- Pd6Cu5Ga in Cmmm: r²SCAN bulk modulus 174 GPa
- Y3CoPd in #11: r²SCAN bulk modulus 58 GPa